Simulation summary

Compound	Symmetry	Functional	Remark	Theoretical bandgap [eV]
Ca6PdAg2	Immm, orthorhombic	r²SCAN	-	0.00
Tl5Br4Cl	Immm, orthorhombic	HSE06	-	2.75
Zn2FeTaO6	P21/m, monoclinic	HSE06	-	3.75
K3Pr2AcSe6	C2/m, monoclinic	HSE06	4f levels left out	2.85
Na2CdPaSe4	P2/m, monoclinic	HSE06	-	2.10
SrHf7O15	P1, triclinic	HSE06	-	5.94
Mg3(BO3)(OH)2F	Pm, monoclinic	HSE06	-	5.81
C8H4F4N2O	P-1	HSE06	-	4.59
CsNaWF6	P-31c	HSE06	-	2.08
CaAl12Si4O27	P-3, trigonal	HSE06	-	7.51
NaLi2Bi3S6	C2/m, monoclinic	HSE06	-	2.07
Sr2AcReO6	P-1, triclinic	HSE06	-	1.24
NaBiP4O12	P21/c, monoclinic	r²SCAN	-	5.35
Rb3LaU2Te6	C2/m, monoclinic	HSE06	-	1.42
CsBiFeCl6	C2, monoclinic	HSE06	-	3.72
Mn2IBr3	P-3m1, trigonal	HSE06	-	3.61
cesium hexachloroplumbate(IV) (Cs2PbCl6)	Fm-3m, cubic	HSE06	-	2.43
NaGaHfBr6	P-31c	r2SCAN+rVV10	-	2.28
CsTlSb	P-1, triclinic	r2SCAN+rVV10	-	0.00
RbGd2Ag3Te5	Cmcm, orthorhombic	HSE06	-	1.54
KLiPuBr6	P-31c, trigonal	HSE06	-	2.23
MgV2Rh3Sb3	Cc, monoclinic	HSE06	-	1.18
Y3AsO6	Cmc21, orthorhombic	r²SCAN	-	3.24
SrMg14CoO16	Pmmm, orthorhombic	HSE06	-	4.46